Computed values

formula  space group  case  method  remark  result
RuBeSi  I4mm  temperature: 300, grain: 20  Boltzmann equation in r2SCAN  without scattering by electrons  orientation-averaged phonon thermal conductivity at 300 K from r²SCAN Boltzmann transport calculations 25.95 W/(m K); smallest eigenvalue of the κ_L tensor at 300 K (r2SCAN-BTE) 23.95 W/(m K); r2SCAN Boltzmann-transport lattice thermal conductivity anisotropy (highest/lowest direction) at 300 K 1.12; isotropically averaged lattice contribution to the thermal conductivity for a crystallite size of 20 nm at 300 K (DFT, r2SCAN) 8.7 W/(m K)
BaY3(O2)F9  P-6m2  -  BSE on r2SCAN  -  linear dichroism at the O 1s absorption edge 18.09 Mb; energy of the first O K-edge peak below the conduction band minimum (BSE) 5.8 eV
BaLaAlGeO6  F-43m  -  HSE06  -  calculated smallest direct band-gap energy E_g,dir 4.80 eV; calculated band gap with SOC 4.79 eV; density 6.90 g/cc; E_compound − E_competing phases 128 meV atom⁻¹
AlTi4N5  R-3m  -  LDA  -  bulk modulus K 309 GPa
AlV3O6F2  Pmma  -  r2SCAN+U  -  shear modulus G 91 GPa; Young's modulus (Y) 229 GPa
Hf2Al3C4  P63/mmc  -  r2SCAN  -  density 7.65 g/cc; E_compound − E_competing phases 0 meV atom⁻¹; cohesive energy per atom 6.61 eV per atom; Fermi-level density of states 0.09 per eV per atom
MnCrN2  P4/mmm  -  r2SCAN  -  net spin moment 0.00 μ_B/atom
CsInTe2  I-4m2  -  r2SCAN  -  ΔH_f -0.89 eV per atom